Relaxed structures from a DFT study of an adlayer of acac on Al/Cu-terminated θ-CuAl2(101)

They can include metastable forms and reference structures, such as a clean host or a free molecule. Learned potentials proposed many of the starting structures, and made any amorphous part.

A slab (Al64C10Cu32H14O4), relaxed in rev-vdW-DF2 with the first 40 atoms held:
124
Lattice="14.366 0 0 -5.9777 13.0633 0 0 0 27.5" pbc="T T F"
Al 4.841 0.175 6
Al 9.481 1.808 6
Al -0.245 3.441 6
Al 4.395 5.074 6
Al 9.035 6.707 6
Al -0.691 8.339 6
Al 3.949 9.972 6
Al 8.589 11.605 6
Cu 0.677 1.055 6.348
Cu 5.317 2.688 6.348
Cu 9.958 4.321 6.348
Cu 0.232 5.954 6.348
Cu 4.872 7.587 6.348
Cu 9.512 9.22 6.348
Cu -0.214 10.852 6.348
Cu 4.426 12.485 6.348
Al 12.49 0.901 6.696
Al 2.764 2.534 6.696
Al 7.404 4.167 6.696
Al -2.322 5.8 6.696
Al 2.318 7.433 6.696
Al 6.958 9.066 6.696
Al -2.768 10.699 6.696
Al 1.872 12.332 6.696
Al 7.045 1.556 7.896
Al 11.685 3.189 7.896
Al 1.959 4.822 7.896
Al 6.599 6.455 7.896
Al -3.127 8.088 7.896
Al 1.513 9.721 7.896
Al 6.153 11.353 7.896
Al -3.573 12.986 7.896
Cu 4.492 1.402 8.244
Cu 9.132 3.035 8.244
Cu -0.594 4.668 8.244
Cu 4.046 6.301 8.244
Cu 8.686 7.934 8.244
Cu -1.04 9.567 8.244
Cu 3.6 11.2 8.244
Cu 8.24 12.833 8.244
Al 10.012 0.662 8.598
Al 0.319 2.273 8.588
Al 4.957 3.902 8.604
Al 9.58 5.553 8.574
Al -0.16 7.194 8.598
Al 4.513 8.804 8.588
Al 9.151 10.434 8.604
Al -0.592 12.084 8.574
Al -2.338 5.746 9.712
Al 1.856 12.277 9.712
Al 12.47 0.843 9.753
Al 2.748 2.482 9.766
Al 7.383 4.119 9.776
Al 2.299 7.375 9.753
Al 6.942 9.013 9.766
Al -2.789 10.651 9.776
Cu 3.627 0.097 10.126
Cu -1.436 3.35 10.142
Cu 3.194 4.991 10.146
Cu 7.821 6.629 10.126
Cu 2.758 9.882 10.142
Cu 7.388 11.522 10.146
Cu 8.269 1.781 10.264
Cu -1.903 8.313 10.264
Al 5.721 1.558 10.505
Al 10.392 3.149 10.487
Al 0.651 4.758 10.517
Al 5.288 6.42 10.505
Al 9.915 8.089 10.506
Al 0.221 9.681 10.487
Al 4.845 11.289 10.517
Al -4.884 12.951 10.505
Al 9.997 0.551 11.608
Al 9.507 5.471 11.585
Al -0.175 7.083 11.608
Al -0.665 12.003 11.584
Al 0.264 2.203 11.658
Al 4.929 3.852 11.663
Al 4.458 8.735 11.658
Al 9.123 10.384 11.663
Cu 7.431 0.25 11.952
Cu 12.107 1.95 12.029
Cu 2.378 3.6 12.042
Cu 7 5.244 12.021
Cu -2.74 6.781 11.952
Cu 1.935 8.481 12.029
Cu 6.573 10.132 12.042
Cu -3.172 11.776 12.021
Al 12.075 4.44 12.329
Al 2.349 6.101 12.344
Al 1.903 10.972 12.329
Al 6.543 12.633 12.344
Al 2.808 1.209 12.352
Al 7.002 7.74 12.352
Al 7.813 3.007 12.594
Al -2.357 9.539 12.594
O 6.754 1.936 13.708
O -3.415 8.468 13.709
O 9.171 3.058 13.864
O -1 9.593 13.864
H 10.001 6.256 14.828
H -0.174 12.786 14.824
C 7.011 1.466 14.896
C -3.159 8.001 14.897
C 9.242 2.493 15.026
C -0.929 9.032 15.028
H 11.344 2.252 15.156
H 1.173 8.802 15.161
C 5.939 0.605 15.476
H 4.98 1.146 15.464
C 10.136 7.139 15.479
H 9.177 7.681 15.466
C 8.21 1.715 15.569
C -1.961 8.254 15.571
C 10.53 2.698 15.756
H 10.753 3.774 15.825
C 0.356 9.243 15.76
H 0.574 10.32 15.83
H 6.172 0.277 16.496
H 10.37 6.813 16.499
H 8.353 1.277 16.555
H -1.818 7.818 16.558
H 10.522 2.251 16.757
H 0.349 8.796 16.761

A slab (Al64C15Cu32H21O6), relaxed in rev-vdW-DF2 with the first 40 atoms held:
138
Lattice="14.366 0 0 -5.9777 13.0633 0 0 0 27.5" pbc="T T F"
Al 4.841 0.175 6
Al 9.481 1.808 6
Al -0.245 3.441 6
Al 4.395 5.074 6
Al 9.035 6.707 6
Al -0.691 8.339 6
Al 3.949 9.972 6
Al 8.589 11.605 6
Cu 0.677 1.055 6.348
Cu 5.317 2.688 6.348
Cu 9.958 4.321 6.348
Cu 0.232 5.954 6.348
Cu 4.872 7.587 6.348
Cu 9.512 9.22 6.348
Cu -0.214 10.852 6.348
Cu 4.426 12.485 6.348
Al 12.49 0.901 6.696
Al 2.764 2.534 6.696
Al 7.404 4.167 6.696
Al -2.322 5.8 6.696
Al 2.318 7.433 6.696
Al 6.958 9.066 6.696
Al -2.768 10.699 6.696
Al 1.872 12.332 6.696
Al 7.045 1.556 7.896
Al 11.685 3.189 7.896
Al 1.959 4.822 7.896
Al 6.599 6.455 7.896
Al -3.127 8.088 7.896
Al 1.513 9.721 7.896
Al 6.153 11.353 7.896
Al -3.573 12.986 7.896
Cu 4.492 1.402 8.244
Cu 9.132 3.035 8.244
Cu -0.594 4.668 8.244
Cu 4.046 6.301 8.244
Cu 8.686 7.934 8.244
Cu -1.04 9.567 8.244
Cu 3.6 11.2 8.244
Cu 8.24 12.833 8.244
Al 10.022 0.651 8.575
Al 0.286 2.284 8.623
Al 4.959 3.916 8.569
Al 9.564 5.541 8.595
Al -0.158 7.203 8.594
Al 4.509 8.809 8.579
Al 9.117 10.435 8.603
Al -0.604 12.097 8.586
Al 12.467 0.826 9.714
Al -2.35 5.761 9.679
Al 2.306 7.388 9.748
Al -2.788 10.657 9.677
Al 1.849 12.28 9.748
Al 2.754 2.494 9.757
Al 7.38 4.114 9.761
Al 6.931 8.999 9.77
Cu 8.274 1.721 10.138
Cu 3.202 4.996 10.129
Cu 7.818 6.618 10.139
Cu 2.749 9.887 10.143
Cu 7.372 11.511 10.145
Cu 3.618 0.154 10.255
Cu -1.46 3.422 10.26
Cu -1.908 8.318 10.258
Al 5.73 1.562 10.507
Al 10.382 3.145 10.504
Al 0.672 4.787 10.487
Al 5.281 6.43 10.514
Al 9.935 8.035 10.492
Al 0.209 9.695 10.503
Al 4.841 11.287 10.508
Al -4.891 12.936 10.506
Al 9.97 0.543 11.605
Al 0.314 2.202 11.6
Al 9.538 5.43 11.597
Al -0.174 7.097 11.608
Al 9.093 10.324 11.621
Al -0.633 12.015 11.604
Al 4.886 3.876 11.667
Al 4.444 8.734 11.666
Cu 12.108 1.867 11.939
Cu -2.714 6.726 11.927
Cu -3.172 11.637 11.918
Cu 7.45 0.35 12.032
Cu 2.384 3.601 12.01
Cu 6.998 5.25 12.049
Cu 1.929 8.503 12.035
Cu 6.554 10.117 12.051
Al 7.451 2.866 12.335
Al 2.373 6.114 12.327
Al 1.9 11.024 12.327
Al 7.007 7.744 12.354
Al 6.52 12.588 12.354
Al 3.081 1.33 12.594
Al -1.941 4.535 12.619
Al -2.376 9.458 12.593
O -3.427 8.402 13.731
O 1.943 0.401 13.76
O 11.3 3.636 13.823
O 4.45 1.307 13.855
O -0.567 4.575 13.874
O -1.029 9.564 13.872
H 10.103 6.098 14.774
H -5.038 11.208 14.819
C -3.128 7.886 14.888
C -3.765 12.9 14.896
H 6.608 0.33 15.042
C 4.519 0.688 14.989
H 10.338 1.392 14.952
C 11.59 3.102 14.97
H 1.617 3.644 15.027
C -0.475 3.976 15.016
C -0.93 8.986 15.024
H 1.184 8.872 15.154
C 10.208 6.964 15.454
H 9.226 7.462 15.469
C -4.872 12.082 15.477
H 8.555 12.658 15.464
C -2.52 13.012 15.529
C 10.496 2.287 15.581
H 9.552 2.853 15.557
C 12.842 3.238 15.583
C -1.923 8.148 15.551
C 5.836 0.786 15.689
C 0.853 4.094 15.69
H 6.117 1.845 15.8
H 1.127 5.156 15.789
C 0.343 9.251 15.762
H 0.496 10.338 15.853
H 13.005 2.756 16.545
H 10.47 6.61 16.459
H -1.753 7.683 16.521
H -4.65 11.733 16.493
H -2.375 12.511 16.484
H 10.727 1.973 16.605
H 5.83 0.294 16.669
H 0.874 3.605 16.671
H 0.36 8.785 16.754

A slab (Al64C15Cu32H21O6), relaxed in rev-vdW-DF2 with the first 40 atoms held:
138
Lattice="14.366 0 0 -5.9777 13.0633 0 0 0 27.5" pbc="T T F"
Al 4.841 0.175 6
Al 9.481 1.808 6
Al -0.245 3.441 6
Al 4.395 5.074 6
Al 9.035 6.707 6
Al -0.691 8.339 6
Al 3.949 9.972 6
Al 8.589 11.605 6
Cu 0.677 1.055 6.348
Cu 5.317 2.688 6.348
Cu 9.958 4.321 6.348
Cu 0.232 5.954 6.348
Cu 4.872 7.587 6.348
Cu 9.512 9.22 6.348
Cu -0.214 10.852 6.348
Cu 4.426 12.485 6.348
Al 12.49 0.901 6.696
Al 2.764 2.534 6.696
Al 7.404 4.167 6.696
Al -2.322 5.8 6.696
Al 2.318 7.433 6.696
Al 6.958 9.066 6.696
Al -2.768 10.699 6.696
Al 1.872 12.332 6.696
Al 7.045 1.556 7.896
Al 11.685 3.189 7.896
Al 1.959 4.822 7.896
Al 6.599 6.455 7.896
Al -3.127 8.088 7.896
Al 1.513 9.721 7.896
Al 6.153 11.353 7.896
Al -3.573 12.986 7.896
Cu 4.492 1.402 8.244
Cu 9.132 3.035 8.244
Cu -0.594 4.668 8.244
Cu 4.046 6.301 8.244
Cu 8.686 7.934 8.244
Cu -1.04 9.567 8.244
Cu 3.6 11.2 8.244
Cu 8.24 12.833 8.244
Al 10.014 0.671 8.593
Al 0.314 2.278 8.578
Al 4.922 3.904 8.602
Al 9.569 5.566 8.586
Al -0.149 7.182 8.575
Al 4.481 8.816 8.624
Al 9.152 10.447 8.569
Al -0.61 12.072 8.594
Al 12.477 0.856 9.748
Al 7.383 4.128 9.675
Al -2.345 5.746 9.749
Al 2.295 7.359 9.716
Al 1.844 12.29 9.67
Al 2.736 2.468 9.77
Al 6.948 9.024 9.761
Al -2.793 10.646 9.759
Cu 3.624 0.087 10.139
Cu -1.446 3.355 10.144
Cu 3.176 4.981 10.144
Cu -1.897 8.252 10.137
Cu 7.395 11.527 10.129
Cu 8.261 1.789 10.258
Cu 7.813 6.684 10.258
Cu 2.735 9.952 10.262
Al 5.739 1.506 10.493
Al 10.38 3.16 10.504
Al 0.646 4.756 10.508
Al 5.283 6.405 10.509
Al 9.925 8.09 10.507
Al 0.21 9.675 10.503
Al 4.867 11.315 10.488
Al -4.892 12.961 10.513
Al 9.995 0.564 11.604
Al 4.895 3.796 11.617
Al 9.537 5.477 11.609
Al -0.201 7.074 11.606
Al 4.51 8.732 11.61
Al -0.634 11.961 11.595
Al 0.249 2.202 11.667
Al 9.082 10.407 11.664
Cu 7.458 0.193 11.914
Cu 7.002 5.098 11.921
Cu 1.937 8.398 11.943
Cu 12.099 1.969 12.033
Cu -2.719 6.879 12.029
Cu 6.579 10.133 12.015
Cu -3.173 11.782 12.047
Cu 2.358 3.585 12.05
Al 12.065 4.488 12.331
Al -2.716 9.399 12.33
Al 6.564 12.644 12.327
Al 2.809 1.212 12.352
Al 2.328 6.056 12.357
Al 7.767 2.912 12.612
Al 7.3 7.868 12.598
Al 2.243 11.069 12.619
O 6.665 1.912 13.755
O 6.186 6.919 13.77
O 8.681 7.858 13.848
O 1.11 10.172 13.815
O 9.118 2.953 13.892
O 3.608 11.115 13.882
H -0.236 12.666 14.737
H 5.202 4.651 14.805
C 6.961 1.331 14.879
C 6.479 6.341 14.894
C 9.215 2.311 15.01
H 10.866 6.875 14.997
C 8.775 7.221 14.97
H 0.133 7.95 14.962
C 1.384 9.659 14.976
C 3.683 10.539 15.036
H 11.319 2.067 15.083
H 5.775 10.206 15.082
C 5.895 0.445 15.436
H 4.938 0.989 15.475
C 8.194 1.496 15.52
C 5.388 5.506 15.481
H 4.451 6.083 15.511
C 7.731 6.457 15.51
H -0.659 9.417 15.546
C 0.285 8.851 15.584
C 2.626 9.813 15.605
C 10.517 2.472 15.726
C 10.1 7.327 15.655
C 5.003 10.668 15.726
H 10.375 8.387 15.765
H 5.277 11.732 15.809
H 10.739 3.543 15.856
H 6.151 0.054 16.428
H 8.364 0.976 16.462
H 5.638 5.131 16.481
H 7.897 5.941 16.454
H 10.108 6.831 16.633
H 0.507 8.546 16.614
H 2.777 9.349 16.578
H 10.528 1.965 16.699
H 5.01 10.197 16.716

A slab (Al64C15Cu32H21O6), relaxed in rev-vdW-DF2 with the first 40 atoms held:
138
Lattice="14.366 0 0 -5.9777 13.0633 0 0 0 27.5" pbc="T T F"
Al 4.841 0.175 6
Al 9.481 1.808 6
Al -0.245 3.441 6
Al 4.395 5.074 6
Al 9.035 6.707 6
Al -0.691 8.339 6
Al 3.949 9.972 6
Al 8.589 11.605 6
Cu 0.677 1.055 6.348
Cu 5.317 2.688 6.348
Cu 9.958 4.321 6.348
Cu 0.232 5.954 6.348
Cu 4.872 7.587 6.348
Cu 9.512 9.22 6.348
Cu -0.214 10.852 6.348
Cu 4.426 12.485 6.348
Al 12.49 0.901 6.696
Al 2.764 2.534 6.696
Al 7.404 4.167 6.696
Al -2.322 5.8 6.696
Al 2.318 7.433 6.696
Al 6.958 9.066 6.696
Al -2.768 10.699 6.696
Al 1.872 12.332 6.696
Al 7.045 1.556 7.896
Al 11.685 3.189 7.896
Al 1.959 4.822 7.896
Al 6.599 6.455 7.896
Al -3.127 8.088 7.896
Al 1.513 9.721 7.896
Al 6.153 11.353 7.896
Al -3.573 12.986 7.896
Cu 4.492 1.402 8.244
Cu 9.132 3.035 8.244
Cu -0.594 4.668 8.244
Cu 4.046 6.301 8.244
Cu 8.686 7.934 8.244
Cu -1.04 9.567 8.244
Cu 3.6 11.2 8.244
Cu 8.24 12.833 8.244
Al 10.007 0.641 8.595
Al 0.288 2.304 8.593
Al 4.955 3.911 8.578
Al 9.561 5.536 8.602
Al -0.157 7.199 8.586
Al 4.491 8.815 8.576
Al 9.12 10.449 8.623
Al -0.573 12.08 8.569
Al 12.461 0.86 9.671
Al 2.752 2.489 9.746
Al -2.344 5.761 9.672
Al 2.295 7.38 9.749
Al 6.935 8.993 9.718
Al 7.377 4.1 9.77
Al -2.778 10.657 9.76
Al 1.847 12.277 9.762
Cu 3.648 0.096 10.129
Cu 8.264 1.719 10.14
Cu 3.195 4.988 10.144
Cu 7.816 6.614 10.145
Cu 2.742 9.885 10.138
Cu -1.465 3.423 10.257
Cu -1.914 8.317 10.258
Cu 7.374 11.586 10.262
Al 5.727 1.529 10.514
Al 10.379 3.138 10.493
Al 0.655 4.795 10.503
Al 5.285 6.389 10.508
Al 9.922 8.038 10.509
Al 0.198 9.723 10.508
Al 4.85 11.309 10.503
Al -4.859 12.949 10.487
Al 9.987 0.531 11.599
Al 0.271 2.199 11.6
Al 9.536 5.428 11.617
Al -0.19 7.111 11.609
Al 4.437 8.708 11.607
Al 9.148 10.366 11.605
Al 4.89 3.834 11.666
Al -0.646 12.039 11.669
Cu 12.098 1.829 11.914
Cu -2.723 6.73 11.918
Cu 6.575 10.034 11.946
Cu 7.446 0.35 12.049
Cu 2.374 3.602 12.032
Cu 1.918 8.512 12.031
Cu -3.147 11.765 12.013
Cu 6.998 5.218 12.05
Al 2.821 1.215 12.323
Al 2.341 6.122 12.329
Al 1.919 11.03 12.337
Al 7.451 2.845 12.352
Al 6.965 7.689 12.354
Al -1.953 4.548 12.613
Al -2.447 9.494 12.6
Al 6.907 12.712 12.615
O 11.32 3.544 13.761
O -3.593 8.568 13.76
O 5.8 11.791 13.815
O -0.596 4.596 13.886
O -1.079 9.451 13.862
O 8.276 12.79 13.873
H 10.412 1.23 14.748
H 9.727 6.319 14.785
C 11.625 2.964 14.883
C -3.324 7.978 14.884
C -0.49 3.952 15.003
H 1.075 8.419 15.019
C -1.009 8.805 14.981
H 4.89 9.546 14.98
C 6.087 11.293 14.98
C 8.364 12.229 15.034
H 1.613 3.702 15.07
H -3.904 11.941 15.092
C 10.565 2.075 15.446
H 9.606 2.614 15.488
C 12.862 3.131 15.517
C 9.925 7.171 15.461
H 9.002 7.771 15.48
C -2.074 8.061 15.508
H 4.049 10.993 15.544
C 5.01 10.458 15.592
C 7.324 11.483 15.608
C 0.815 4.117 15.712
C 0.312 8.876 15.676
C -4.687 12.399 15.725
H 1.541 0.406 15.788
H 1.042 5.188 15.828
H 0.607 9.929 15.803
H 10.827 1.686 16.438
H 13.038 2.611 16.457
H 10.155 6.792 16.464
H -1.927 7.537 16.451
H 0.304 8.367 16.647
H 5.237 10.172 16.627
H 7.485 11.033 16.587
H 0.828 3.621 16.69
H -4.673 11.948 16.724

A slab (Al64C15Cu32H21O6), relaxed in rev-vdW-DF2 with the first 40 atoms held:
138
Lattice="14.366 0 0 -5.9777 13.0633 0 0 0 27.5" pbc="T T F"
Al 4.841 0.175 6
Al 9.481 1.808 6
Al -0.245 3.441 6
Al 4.395 5.074 6
Al 9.035 6.707 6
Al -0.691 8.339 6
Al 3.949 9.972 6
Al 8.589 11.605 6
Cu 0.677 1.055 6.348
Cu 5.317 2.688 6.348
Cu 9.958 4.321 6.348
Cu 0.232 5.954 6.348
Cu 4.872 7.587 6.348
Cu 9.512 9.22 6.348
Cu -0.214 10.852 6.348
Cu 4.426 12.485 6.348
Al 12.49 0.901 6.696
Al 2.764 2.534 6.696
Al 7.404 4.167 6.696
Al -2.322 5.8 6.696
Al 2.318 7.433 6.696
Al 6.958 9.066 6.696
Al -2.768 10.699 6.696
Al 1.872 12.332 6.696
Al 7.045 1.556 7.896
Al 11.685 3.189 7.896
Al 1.959 4.822 7.896
Al 6.599 6.455 7.896
Al -3.127 8.088 7.896
Al 1.513 9.721 7.896
Al 6.153 11.353 7.896
Al -3.573 12.986 7.896
Cu 4.492 1.402 8.244
Cu 9.132 3.035 8.244
Cu -0.594 4.668 8.244
Cu 4.046 6.301 8.244
Cu 8.686 7.934 8.244
Cu -1.04 9.567 8.244
Cu 3.6 11.2 8.244
Cu 8.24 12.833 8.244
Al 10.014 0.671 8.592
Al 0.316 2.278 8.578
Al 4.921 3.904 8.603
Al 9.569 5.566 8.586
Al -0.147 7.183 8.576
Al 4.482 8.816 8.624
Al 9.153 10.447 8.569
Al -0.61 12.072 8.594
Al 12.478 0.857 9.744
Al 7.383 4.129 9.673
Al -2.345 5.746 9.748
Al 2.296 7.36 9.72
Al 1.843 12.29 9.67
Al 2.737 2.467 9.771
Al 6.949 9.024 9.761
Al -2.793 10.645 9.76
Cu 3.626 0.086 10.14
Cu -1.444 3.355 10.144
Cu 3.177 4.981 10.145
Cu -1.897 8.252 10.137
Cu 7.397 11.527 10.127
Cu 8.261 1.792 10.258
Cu 7.813 6.684 10.26
Cu 2.737 9.952 10.262
Al 5.739 1.507 10.494
Al 10.381 3.164 10.503
Al 0.647 4.755 10.508
Al 5.283 6.404 10.51
Al 9.926 8.091 10.508
Al 0.212 9.674 10.501
Al 4.868 11.317 10.486
Al -4.89 12.961 10.514
Al 9.999 0.569 11.597
Al 4.896 3.796 11.621
Al 9.538 5.479 11.61
Al -0.2 7.074 11.604
Al 4.512 8.732 11.608
Al -0.629 11.96 11.598
Al 0.25 2.201 11.666
Al 9.082 10.407 11.666
Cu 7.458 0.197 11.912
Cu 7.005 5.096 11.922
Cu 1.936 8.401 11.949
Cu 12.101 1.97 12.032
Cu -2.718 6.88 12.029
Cu 6.58 10.136 12.013
Cu -3.171 11.781 12.048
Cu 2.358 3.585 12.051
Al 12.068 4.489 12.329
Al -2.713 9.399 12.332
Al 6.572 12.647 12.322
Al 2.812 1.212 12.353
Al 2.329 6.056 12.356
Al 7.769 2.914 12.619
Al 7.293 7.871 12.598
Al 2.276 11.082 12.606
O 6.683 1.901 13.767
O 6.172 6.935 13.772
O 8.674 7.856 13.848
O 1.179 10.134 13.799
O 9.125 2.973 13.893
O 3.636 11.179 13.872
H -0.141 12.608 14.749
H 5.148 4.693 14.802
C 6.996 1.314 14.883
C 6.461 6.356 14.896
C 9.239 2.321 15.005
H 10.849 6.856 15.005
C 8.762 7.222 14.972
H 0.298 7.879 14.967
C 1.467 9.646 14.969
C 3.727 10.622 15.035
H 11.344 2.086 15.064
H 5.832 10.388 15.099
C 5.95 0.403 15.438
H 4.975 0.915 15.454
C 8.233 1.488 15.515
C 5.362 5.534 15.487
H 4.437 6.13 15.539
C 7.714 6.465 15.512
H -0.569 9.316 15.522
C 0.4 8.796 15.578
C 2.695 9.862 15.605
C 10.544 2.491 15.712
C 10.087 7.322 15.658
C 5.033 10.818 15.733
H 10.764 3.563 15.835
H 10.373 8.38 15.757
H 5.255 11.895 15.811
H 6.205 0.033 16.439
H 8.418 0.962 16.451
H 5.617 5.141 16.479
H 7.877 5.949 16.458
H 10.089 6.835 16.64
H 0.625 8.517 16.614
H 2.858 9.418 16.586
H 10.565 1.988 16.686
H 5.054 10.356 16.727

A slab (Al64C20Cu32H28O8), relaxed in rev-vdW-DF2 with the first 40 atoms held:
152
Lattice="14.366 0 0 -5.9777 13.0633 0 0 0 27.5" pbc="T T F"
Al 4.841 0.175 6
Al 9.481 1.808 6
Al -0.245 3.441 6
Al 4.395 5.074 6
Al 9.035 6.707 6
Al -0.691 8.339 6
Al 3.949 9.972 6
Al 8.589 11.605 6
Cu 0.677 1.055 6.348
Cu 5.317 2.688 6.348
Cu 9.958 4.321 6.348
Cu 0.232 5.954 6.348
Cu 4.872 7.587 6.348
Cu 9.512 9.22 6.348
Cu -0.214 10.852 6.348
Cu 4.426 12.485 6.348
Al 12.49 0.901 6.696
Al 2.764 2.534 6.696
Al 7.404 4.167 6.696
Al -2.322 5.8 6.696
Al 2.318 7.433 6.696
Al 6.958 9.066 6.696
Al -2.768 10.699 6.696
Al 1.872 12.332 6.696
Al 7.045 1.556 7.896
Al 11.685 3.189 7.896
Al 1.959 4.822 7.896
Al 6.599 6.455 7.896
Al -3.127 8.088 7.896
Al 1.513 9.721 7.896
Al 6.153 11.353 7.896
Al -3.573 12.986 7.896
Cu 4.492 1.402 8.244
Cu 9.132 3.035 8.244
Cu -0.594 4.668 8.244
Cu 4.046 6.301 8.244
Cu 8.686 7.934 8.244
Cu -1.04 9.567 8.244
Cu 3.6 11.2 8.244
Cu 8.24 12.833 8.244
Al 10.01 0.655 8.611
Al 0.301 2.288 8.569
Al 4.923 3.92 8.613
Al 9.58 5.554 8.569
Al -0.162 7.186 8.611
Al 4.494 8.819 8.569
Al 9.118 10.452 8.611
Al -0.593 12.086 8.57
Al 2.748 2.469 9.71
Al -2.337 5.736 9.706
Al 6.942 9.001 9.705
Al 1.856 12.269 9.706
Al 12.47 0.853 9.755
Al 7.381 4.12 9.756
Al 2.296 7.386 9.755
Al -2.79 10.651 9.757
Cu 3.634 0.089 10.127
Cu -1.45 3.352 10.126
Cu 7.829 6.62 10.125
Cu 2.744 9.886 10.125
Cu 8.257 1.786 10.257
Cu 3.172 5.05 10.26
Cu -1.913 8.316 10.259
Cu 7.366 11.581 10.258
Al 5.719 1.531 10.527
Al 10.39 3.156 10.488
Al 0.635 4.792 10.526
Al 5.302 6.424 10.489
Al 9.915 8.06 10.525
Al 0.216 9.691 10.489
Al 4.828 11.329 10.527
Al -4.871 12.953 10.492
Al 10.014 0.574 11.609
Al 0.23 2.196 11.627
Al 4.933 3.839 11.614
Al 9.513 5.465 11.619
Al -0.152 7.103 11.608
Al 4.427 8.732 11.623
Al 9.127 10.367 11.611
Al -0.661 12 11.624
Cu 7.452 0.248 11.941
Cu 2.37 3.508 11.941
Cu -2.716 6.774 11.94
Cu 6.564 10.042 11.937
Cu 12.101 1.942 12.009
Cu 7.015 5.214 12.009
Cu 1.929 8.48 12.008
Cu -3.159 11.743 12.01
Al 2.798 1.164 12.347
Al 12.089 4.432 12.338
Al 7.001 7.7 12.342
Al 1.913 10.968 12.337
Al 7.716 2.955 12.624
Al 2.619 6.217 12.621
Al -2.45 9.486 12.624
Al 6.782 12.736 12.638
O 1.468 5.365 13.837
O -3.58 8.611 13.842
O 6.581 2.105 13.853
O 9.113 2.947 13.861
O 4.003 6.198 13.871
O -1.059 9.483 13.869
O 5.608 11.924 13.862
O 8.169 12.677 13.884
H 0.413 3.154 14.948
H 9.768 6.373 14.917
H 1.12 8.443 14.944
H 4.489 9.721 14.926
H -4.064 11.529 14.937
C 6.872 1.549 14.987
H 11.283 1.913 14.958
C 9.206 2.329 14.993
C 1.745 4.804 14.971
H 6.16 5.163 14.978
C 4.082 5.575 15.002
C -3.284 8.036 14.965
C -0.959 8.844 14.988
C 5.882 11.32 14.974
C 8.242 12.017 14.994
H -0.453 12.973 14.98
C 5.754 0.783 15.62
H 4.843 1.402 15.637
C 8.142 1.624 15.574
C 10.552 2.387 15.641
C 0.62 4.033 15.586
H -0.297 4.643 15.577
C 3.01 4.873 15.57
C 9.976 7.237 15.576
H 9.052 7.836 15.599
C -2.015 8.115 15.554
C 0.387 8.9 15.636
C 4.74 10.571 15.586
H 3.846 11.214 15.617
C 7.157 11.329 15.555
C -4.775 12.004 15.639
H 10.872 3.436 15.742
C 5.422 5.624 15.663
H 5.738 6.672 15.786
H 0.701 9.949 15.755
H -4.419 13.038 15.776
H 8.306 1.127 16.529
H 3.163 4.369 16.523
H -1.845 7.599 16.498
H 7.308 10.791 16.491
H 6 0.438 16.632
H 10.572 1.89 16.619
H 0.848 3.697 16.605
H 5.434 5.109 16.631
H 10.223 6.876 16.582
H 0.412 8.385 16.605
H 4.974 10.195 16.59
H -4.77 11.472 16.598
